First-principles data

O-precovered Ru(0001) (0.25 ML, hcp sites, 2×2), reacted CF2 (split into CF (on Ru) and F (on Ru)), adsorbate coverage of 0.99 per nm²; r2SCAN on r2SCAN+rVV10 geometries (remark: other products may be lower); work function with the adsorbate 5.62 eV
bare Mo(110), adsorbed product of the step MoO2Cl* → MoO2* + Cl* (earlier: MoO2Cl2 dissociates at its bond to Cl), coverage 0.89 per nm²; r2SCAN on r2SCAN+rVV10 geometries (remark: the product may have lower forms); work function with the adsorbate 4.14 eV
NiSi(010) (clean surface, Pnma indexing, b = shortest axis), reacted SiH4 (split into SiH3 (on Ni and Si) and H (on Si)), adsorbate coverage of 0.89 per nm²; r2SCAN on r2SCAN+rVV10 geometries (remark: the thin slab distorts; the surface is metastable, as it has a lower form; other products may be lower); work function with the adsorbate 4.53 eV
RuAl(110) (clean surface), intact adsorbed acetylacetone (enol), adsorbate coverage of 1.00 per nm²; r2SCAN on r2SCAN+rVV10 geometries; work function with the adsorbate 3.85 eV
NiAl(110) (clean surface), reacted GeCl4 (split into Cl3Ge (on Al and Ni) and Cl (on Al and Ni)), adsorbate coverage of 1.08 per nm²; r2SCAN on r2SCAN+rVV10 geometries (remark: other products may be lower); work function with the adsorbate 5.13 eV
clean c-TaN(100) with a distorted structure, reacted SiHCl3 (split into Cl2HSi (on Ta) and Cl (on Ta)), adsorbate coverage of 0.65 per nm²; r2SCAN on r2SCAN+rVV10 geometries (remark: the thin slab distorts; the surface is metastable, as it has a lower form; other products may be lower); work function with the adsorbate 3.76 eV
clean C54-TiSi2(001), reacted SiH2Cl2 (split into SiH2 (on Si and Ti) and 2 × Cl (on Ti)), adsorbate coverage of 0.64 per nm²; r2SCAN on r2SCAN+rVV10 geometries (remark: the thin slab distorts; the surface is metastable, as it has a lower form; other products may be lower); work function with the adsorbate 4.45 eV
TiN(100) (clean surface), intact adsorbed MeSH, adsorbate coverage of 0.86 per nm²; r2SCAN on r2SCAN+rVV10 geometries; work function with the adsorbate 2.36 eV
adsorbate-free Ir(111), reacted H2Se (split into Se (on Ir) and 2 × H (on Ir)), adsorbate coverage of 0.98 per nm²; r2SCAN on r2SCAN+rVV10 geometries (remark: other products may be lower); work function with the adsorbate 5.24 eV
adsorbate-free W(110), adsorbed product of the step CoCp(CO)2 → Co(C5H5)(CO)* + CO*, adsorbate coverage of 0.88 per nm²; r2SCAN on r2SCAN+rVV10 geometries (remark: the product may have lower forms); work function with the adsorbate 4.39 eV
adsorbate-free Rh(111), reacted N2O (split into N2 (on Rh) and O (on Rh)), adsorbate coverage of 1.01 per nm²; r2SCAN on r2SCAN+rVV10 geometries (remark: other products may be lower); work function with the adsorbate 5.30 eV
bare Cu(111), reacted O3 (split into O2 (on Cu) and O (on Cu)), coverage 1.14 per nm²; r2SCAN on r2SCAN+rVV10 geometries (remark: other products may be lower); work function with the adsorbate 5.58 eV
clean Si-Co-Si trilayer-terminated CoSi2(111), intact adsorbed SO2, adsorbate coverage of 0.91 per nm²; r2SCAN on r2SCAN+rVV10 geometries; work function with the adsorbate 5.29 eV